DFT results

## Au_2 adsorbed on pristine rutile TiO2(110), lowest-energy geometry found, no chemical reaction with the support
DFT (PBEsol) results
remark: the same calculation in r2SCAN+rVV10 missed its lab check; depends on the slab's thickness
energy per atom to break the cluster up completely into isolated adatoms on the surface: 1.39 eV
binding energy of one atom to the rest of the adsorbed cluster, relative to an isolated adatom (positive if bound): 2.77 eV
energy per atom relative to the bulk metal: 1.52 eV
E_b = (E_slab + n E_atom − E_cluster/slab)/n: 2.21 eV

## Sb_n cluster (n = 6) on silylated α-cristobalite SiO2(101) (OSiMe3 coverage 2.4 nm⁻², OH coverage 2.4 nm⁻²), lowest-energy geometry found, no chemical reaction with the support
HSE06+D3(BJ)//r2SCAN+rVV10 results
remark: the same calculation in r2SCAN+rVV10 missed its lab check; an atom lies within the surface; may include a change of the surface itself; includes the cost of raising sunken adatoms to the surface
energy per atom to break the cluster up completely into isolated adatoms on the surface: 2.05 eV

## Mg_2/ZnO(10-10) (wurtzite, bare surface), lowest-energy geometry found, no chemical reaction with the support
rev-vdW-DF2 results
remark: the same calculation in r2SCAN+rVV10 missed its lab check; rests on an intact structure that is metastable against reacting with the surface
energy per atom to break the cluster up completely into isolated adatoms on the surface: 0.01 eV
binding energy of one atom to the rest of the adsorbed cluster, relative to an isolated adatom (positive if bound): 0.03 eV
energy per atom relative to the bulk metal: -0.60 eV
E_b = (E_slab + n E_atom − E_cluster/slab)/n: 1.97 eV

## adsorbed titanium cluster of 6 atoms on clean GaN(10-10), lowest-energy geometry found, no chemical reaction with the support
r2SCAN+rVV10 results
remark: this method missed its lab check; the intact adatom is only metastable; a larger cell may hold a lower, longer shape; rests on an intact structure that is metastable against reacting with the surface
energy per atom to break the cluster up completely into isolated adatoms on the surface: -0.02 eV
binding energy of one atom to the rest of the adsorbed cluster, relative to an isolated adatom (positive if bound): 0.10 eV

## cluster of 6 Re atoms on Pt(111), lowest-energy geometry found, no chemical reaction with the support
r2SCAN+rVV10 results
remark: this method missed its lab check; the program warned about an electronic state
energy per atom to break the cluster up completely into isolated adatoms on the surface: 1.24 eV
binding energy of one atom to the rest of the adsorbed cluster, relative to an isolated adatom (positive if bound): 1.56 eV
energy per atom relative to the bulk metal: 1.51 eV
E_b = (E_slab + n E_atom − E_cluster/slab)/n: 6.45 eV
dissociation energy into adsorbed 4-atom and 2-atom clusters: 2.22 eV
dissociation energy into adsorbed 3-atom and 3-atom clusters: 2.40 eV

## 4-atom zinc cluster supported on β-Si3N4(10-10) bearing 4.5 NH2 and 4.5 NH per square nanometre, lowest-energy geometry found, no chemical reaction with the support
HSE06+D3(BJ)//r2SCAN+rVV10 results
remark: the same calculation in r2SCAN+rVV10 missed its lab check; may include a change of the surface itself
energy per atom to break the cluster up completely into isolated adatoms on the surface: 0.17 eV
E_b = (E_slab + n E_atom − E_cluster/slab)/n: 0.57 eV
dissociation energy into adsorbed 2-atom and 2-atom clusters: 0.45 eV

## a 4-atom Zn cluster on bare NiAl(110), lowest form found, unreacted with the surface
RPBE results
remark: the same calculation in r2SCAN+rVV10 missed its lab check; a larger cell may hold a lower, longer shape
energy per atom to break the cluster up completely into isolated adatoms on the surface: 0.07 eV
binding energy of one atom to the rest of the adsorbed cluster, relative to an isolated adatom (positive if bound): 0.06 eV
energy per atom relative to the bulk metal: 0.01 eV
E_b = (E_slab + n E_atom − E_cluster/slab)/n: 0.73 eV
dissociation energy into adsorbed 2-atom and 2-atom clusters: 0.13 eV

## cluster of 5 ruthenium atoms on hydroxylated monoclinic HfO2(-111) with 2.3 terminal OH per nm² and 2.3 bridging OH per nm², lowest-energy geometry found, no chemical reaction with the support
DFT (PBEsol) results
remark: the same calculation in r2SCAN+rVV10 missed its lab check; the intact adatom is only metastable; rests on an intact structure that is metastable against reacting with the surface
energy per atom to break the cluster up completely into isolated adatoms on the surface: 1.75 eV
binding energy of one atom to the rest of the adsorbed cluster, relative to an isolated adatom (positive if bound): 2.89 eV